DFT (r2SCAN) run on AlIn₃Au₄Sr₂ [P4̄m2] finished: calculated E_g = 0.00 eV
hybrid DFT (HSE06) run on Ac₂CeRb₃Te₆ [C2/m] finished: calculated E_g = 2.42 eV
DFT (r2SCAN) run on YZnGa3 [C2] finished: calculated E_g = 0.00 eV
hybrid DFT (HSE06) run on Bi₆Ba₆O₁₇ [Immm] finished: calculated E_g = 0.00 eV
hybrid DFT (HSE06) run on C7H4N3OTl [P21/c] finished: calculated E_g = 2.92 eV
DFT (r2SCAN) run on Au₃Ca₄As [I4/mmm] finished: calculated E_g = 0.00 eV
DFT (r2SCAN) run on Sn₂NiTi₈ [Cm] finished: calculated E_g = 0.00 eV
hybrid DFT (HSE06) run on LaBaAs₂S₆ [P2₁/c] finished: calculated E_g = 2.35 eV
r2SCAN+rVV10 run on C₁₅H₁₂N₄O₄S [P1̄] finished: calculated E_g = 2.11 eV
hybrid DFT (HSE06) run on AuCrO2 [R-3m] finished: calculated E_g = 2.25 eV
hybrid DFT (HSE06) run on Al₂NdLaO₆ [Imm2] (remark: 4f levels left out) finished: calculated E_g = 5.17 eV
hybrid DFT (HSE06) run on TlNiUS3 [Cmcm] finished: calculated E_g = 1.81 eV